breakup of surface-bound HCOOH into adsorbed HCO and OH fragments on the (110) face of molybdenum already carrying 2.9 (CH<sub>3</sub>)<sub>3</sub>CN per square nanometer, slab cell with a surface area of 1.75 nm²
functional: RPBE//rev-vdW-DF2
remark: the clean surface's cell may differ in width
change in apparent activation energy relative to the clean surface, both measured from the gas phase: 0.96 eV

elementary step TiCl<sub>4</sub>* → TiCl<sub>3</sub>* + Cl* on Al<sub>3</sub>Ti(110) (Al termination) with CH<sub>3</sub> pre-adsorbed at 7.1 per nm², slab cell with a surface area of 1.4 nm²
functional: optB88-vdW//rev-vdW-DF2
remark: the same calculation in rev-vdW-DF2 missed its lab check on clean surfaces' barriers; the layer has a lower arrangement that the search missed; the surface itself rearranges; the layer rearranges into a higher form than its reference, and a lower one may exist; the search may have missed a lower arrangement of the layer; the layer is metastable; getting through the layer probably has a higher barrier; only an estimate, as no saddle converged; it binds differently on the clean surface
change in apparent activation energy relative to the clean surface, both measured from the gas phase: 1.72 eV

2,3-dimethylbutadiene (dmbd) ligand-loss step Ru(dmbd)(CO)<sub>3</sub>* → Ru(CO)<sub>3</sub>* + dmbd* on Ru(0001) precovered with 7.5 CO per nm², 1.59 nm² cell, dmbd: 2,3-dimethylbutadiene
functional: r2SCAN+rVV10//rev-vdW-DF2
remark: the same calculation in rev-vdW-DF2 missed its lab check on clean surfaces' barriers; the clean surface's value is doubtful; DFT didn't follow the whole path; an earlier saddle may be higher
change in apparent activation energy relative to the clean surface, both measured from the gas phase: 1.22 eV

dissociation of adsorbed SiH<sub>2</sub>I<sub>2</sub> into SiH<sub>2</sub>I* and I* on Ni-terminated δ-Ni<sub>2</sub>Si(100) (lattice parameters b < a < c) bearing 13.4 Si atoms per nm², slab cell with a surface area of 1.05 nm²
functional: RPBE//rev-vdW-DF2
remark: the surface itself rearranges; the saddle is mainly another motion than the bond's breaking; it binds differently on the clean surface
change in apparent activation energy relative to the clean surface, both measured from the gas phase: 1.73 eV

elementary step SiH<sub>2</sub>Cl<sub>2</sub>* → SiH<sub>2</sub>Cl* + Cl* on NbSi<sub>2</sub>(10-12) (Si termination) with CH<sub>3</sub> pre-adsorbed at 7.8 per nm², slab cell with a surface area of 1.53 nm²
functional: RPBE//rev-vdW-DF2
remark: the surface itself rearranges; the layer rearranges into a higher form than its reference, and a lower one may exist; may include a further rebuilding of the surface; it binds differently on the clean surface
change in apparent activation energy relative to the clean surface, both measured from the gas phase: 1.93 eV

dissociation of adsorbed SiH<sub>3</sub>CH<sub>3</sub> into SiH<sub>2</sub>CH<sub>3</sub>* and H* on the Co/Si-terminated (100) surface of CoSi at an EtCp precoverage of 1.9 nm⁻², slab cell with a surface area of 1.56 nm²
functional: rev-vdW-DF2
remark: this method missed its lab check on clean surfaces' barriers; the clean surface's cell may differ in width
change in apparent activation energy relative to the clean surface, both measured from the gas phase: 0.00 eV

bond scission SiH<sub>3</sub>Cl* → SiH<sub>2</sub>Cl* + H* on Ni/Si-terminated NiSi(111) bearing 1.9 coadsorbed dimethylaminopropoxide (dmap) per nm², 1.54 nm² cell, dmap: 1-dimethylamino-2-propoxide
functional: rev-vdW-DF2
remark: this method missed its lab check on clean surfaces' barriers; the layer has a lower arrangement that the search missed; it binds differently on the clean surface; the clean surface's cell may differ in width; the clean surface's value is doubtful
change in apparent activation energy relative to the clean surface, both measured from the gas phase: -0.33 eV

reaction Mo((CH3)3CN)2(N(CH3)2)2* → Mo((CH3)3CN)2(CH3NCH2)(N(CH3)2)* + H* on Si-terminated tetragonal MoSi2(112) precovered with 4.8 Cl per nm², slab cell with a surface area of 1.65 nm²
functional: optB88-vdW//rev-vdW-DF2
remark: the same calculation in rev-vdW-DF2 missed its lab check on clean surfaces' barriers; the surface itself rearranges; the layer rearranges into a higher form than its reference, and a lower one may exist; it binds differently on the clean surface
change in apparent activation energy relative to the clean surface, both measured from the gas phase: 1.50 eV

the reaction Si2Cl6* → SiCl2SiCl3* + Cl* on Si-terminated CoSi2(111) precovered with 5.4 Co per nm², 1.12 nm² cell
functional: rev-vdW-DF2
remark: this method missed its lab check on clean surfaces' barriers; the saddle is mainly another motion than the bond's breaking; it binds differently on the clean surface
change in apparent activation energy relative to the clean surface, both measured from the gas phase: -1.46 eV

the reaction AlH(CH3)2* → Al(CH3)2* + H* on Al-terminated Al3Ta(110) precovered with 5.7 I per nm², 1.4 nm² cell
functional: optB88-vdW//rev-vdW-DF2
remark: the same calculation in rev-vdW-DF2 missed its lab check on clean surfaces' barriers; it binds differently on the clean surface
change in apparent activation energy relative to the clean surface, both measured from the gas phase: 0.09 eV

reaction SiH3Cl* → SiH3* + Cl* on Si-terminated MnP-type RhSi(011) (axes b < a < c) precovered with 4.4 PF3 per nm², slab cell with a surface area of 1.58 nm²
functional: r2SCAN+rVV10//rev-vdW-DF2
remark: the same calculation in rev-vdW-DF2 missed its lab check on clean surfaces' barriers; it binds differently on the clean surface; the clean surface's value is doubtful
change in apparent activation energy relative to the clean surface, both measured from the gas phase: 1.68 eV

ALD surface step Ir(CH<sub>2</sub>CHCH<sub>2</sub>)<sub>3</sub>* + O* → Ir(CH<sub>2</sub>CHCH<sub>2</sub>)<sub>2</sub>(CH<sub>2</sub>CHCH)* + OH* on Ir(111) with 5.0 nm⁻² of preadsorbed O, slab cell with a surface area of 1.61 nm²
functional: rev-vdW-DF2
remark: this method missed its lab check on clean surfaces' barriers; the barrier may be too high, as the path starts above the reactants' lowest state; the clean surface's cell may differ in width; it binds differently on the clean surface
change in apparent activation energy relative to the clean surface, both measured from the gas phase: 0.63 eV

loss of SiH<sub>3</sub> from adsorbed Si<sub>3</sub>H<sub>8</sub>, giving SiH<sub>3</sub>SiH<sub>2</sub>* and SiH<sub>3</sub>*, on Si-terminated TaSi<sub>2</sub>(10-12) already carrying 7.9 CH<sub>3</sub> per nm², slab cell with a surface area of 1.53 nm²
functional: rev-vdW-DF2
remark: this method missed its lab check on clean surfaces' barriers; the layer has a lower arrangement that the search missed; the surface itself rearranges; counts from the reactant's rearranged layer; the top may be too high, as its layer is in a higher form than the reactant's; it binds differently on the clean surface; the clean surface's value is doubtful; further bonds break past the saddle
change in apparent activation energy relative to the clean surface, both measured from the gas phase: 1.89 eV

Si<sub>3</sub>H<sub>8</sub>(ads) → SiH<sub>3</sub>SiH<sub>2</sub>SiH<sub>2</sub>(ads) + H(ads) on Si-terminated IrSi(011), axes b < a < c, at an Si precoverage of 7.6 nm⁻², slab cell with a surface area of 1.57 nm²
functional: rev-vdW-DF2
remark: this method missed its lab check on clean surfaces' barriers; it binds differently on the clean surface; the clean surface's value is doubtful
change in apparent activation energy relative to the clean surface, both measured from the gas phase: 0.45 eV

reaction Ru(acac)3* → Ru(CH3C(O)CC(CH3)O)(acac)2* + H* on Al-terminated RuAl(100) precovered with 14.9 Al per nm², 1.61 nm² cell, acac: acetylacetonate
functional: RPBE//rev-vdW-DF2
remark: the barrier may be far too high, as the path may not begin at the reactant's lowest pose; the layer is metastable; the barrier may be too low, as DFT didn't follow the whole path; it binds differently on the clean surface
change in apparent activation energy relative to the clean surface, both measured from the gas phase: -1.43 eV

the reaction Rh(CH2CHCHCH2)(Cp)* + O* → Rh(Cp)* + CH2CHCHCH2O* on Rh(211) precovered with 7.9 O per nm², 1.78 nm² cell
functional: r2SCAN+rVV10//rev-vdW-DF2
remark: the same calculation in rev-vdW-DF2 missed its lab check on clean surfaces' barriers; the layer rearranges into a higher form than its reference, and a lower one may exist; the clean surface's value is doubtful; the slab's lower magnetic state isn't used; the clean surface's cell may differ in width
change in apparent activation energy relative to the clean surface, both measured from the gas phase: 3.21 eV

reaction Pt(CH3)3(Cp)* → Pt(cyclo[CCHCHCHCH])(CH3)3* + H* on Si-terminated PtSi(011) (axes b < a < c) precovered with 2.5 H per nm², slab cell with a surface area of 1.58 nm²
functional: RPBE//rev-vdW-DF2
change in apparent activation energy relative to the clean surface, both measured from the gas phase: -0.01 eV

Cl transfer to the surface (SiH<sub>2</sub>Cl<sub>2</sub>* → SiH<sub>2</sub>Cl* + Cl*) on the Si-terminated Mo<sub>3</sub>Si(110) slab with a preadsorbed Mo layer of 17.7 atoms nm⁻², slab cell with a surface area of 1.35 nm²
functional: r2SCAN+rVV10//rev-vdW-DF2
remark: the same calculation in rev-vdW-DF2 missed its lab check on clean surfaces' barriers; a reactant or product has no intact minimum; it binds differently on the clean surface; further bonds break past the saddle
change in apparent activation energy relative to the clean surface, both measured from the gas phase: 0.00 eV

the reaction SiH3N(CH3)2* → SiH2N(CH3)2* + H* on Si-terminated C54-TiSi2(111) precovered with 8.8 CH3 per nm², 1.36 nm² cell
functional: optB88-vdW//rev-vdW-DF2
remark: the same calculation in rev-vdW-DF2 missed its lab check on clean surfaces' barriers; the barrier may be far too high, as the path may not begin at the reactant's lowest pose; the surface itself rearranges; the layer rearranges into a higher form than its reference, and a lower one may exist; may include a further rebuilding of the surface; it binds differently on the clean surface
change in apparent activation energy relative to the clean surface, both measured from the gas phase: 1.74 eV

H transfer to the surface (Si<sub>3</sub>H<sub>8</sub>* → SiH<sub>3</sub>SiH<sub>2</sub>SiH<sub>2</sub>* + H*) on the Si-terminated NiSi<sub>2</sub>(111) slab with a preadsorbed Ni layer of 15.6 atoms nm⁻², slab cell with a surface area of 1.15 nm²
functional: r2SCAN+rVV10//rev-vdW-DF2
remark: the same calculation in rev-vdW-DF2 missed its lab check on clean surfaces' barriers; it binds differently on the clean surface
change in apparent activation energy relative to the clean surface, both measured from the gas phase: -3.84 eV

reaction Sc(acac)3* → Sc(CH3C(O)CHC(CH2)O)(acac)2* + H* on Al/Sc-terminated Al3Sc(111) precovered with 15.3 Al per nm², 2.03 nm² cell, acac: acetylacetonate
functional: RPBE//rev-vdW-DF2
remark: the surface itself rearranges; the layer rearranges into a higher form than its reference, and a lower one may exist; it binds differently on the clean surface
change in apparent activation energy relative to the clean surface, both measured from the gas phase: 0.08 eV